Crystal & Space group & Theory & Total magnetic moment per atom [μB/atom] \\
\hline
Cr4RuPd intermetallic & No. 216 & r2SCAN & 0.00 \\